Computed values

crystal & symmetry & functional & lowest optical phonon at the zone centre (negative if imaginary) [cm⁻¹] \\
\hline
AgAuCu2Sn8 & I4/mmm & HSE06 hybrid DFT & 40.47 \\